Simulation summary

BaLa₃Al₈ intermetallic (space group P3m1, trigonal) | r²SCAN | formation energy: -0.4 eV per atom
Fe₂Mn₂Al intermetallic (space group R3̄m, rhombohedral) | LDA (remark: doubtful: it includes the strain energy of another functional's geometry) | formation energy: 0.2 eV per atom
Zr₂SnSe₆ (zirconium tin selenide) (space group P3̄m1, trigonal) | GGA-PBEsol (remark: doubtful: it includes the strain energy of another functional's geometry) | formation energy: -1.0 eV per atom
CrNi₅ intermetallic (space group Cmmm, orthorhombic) | r²SCAN | formation energy: 0.0 eV per atom
In₅Al₃As₈ (indium aluminum arsenide) (space group Cm, monoclinic) | r²SCAN | formation energy: -0.5 eV per atom
BrIIn₂Se₂ (space group Cm, monoclinic) | PET-OMat-S+D3(BJ) (machine-learned potential) | formation energy: -0.7 eV per atom
SnHfO3 (space group R3m) | SevenNet-0 (machine-learned potential) | formation energy: -2.6 eV per atom
LiZn2AlSe4 (space group I-42m) | r²SCAN | formation energy: -1.1 eV per atom
Zr₂AgCd intermetallic (space group P4/mmm, tetragonal) | r²SCAN | formation energy: -0.1 eV per atom
Al₃GaSSe₂Te (space group Pm, monoclinic) | HSE06+D3(BJ) | formation energy: -0.7 eV per atom
SrPdSn₂Si (strontium palladium tin silicide) (space group I4mm, tetragonal) | GGA-PBEsol | formation energy: -0.6 eV per atom
Cu₂Ag₃ intermetallic (space group C2/m, monoclinic) | MACE-MPA-0 (machine-learned potential) | formation energy: 0.1 eV per atom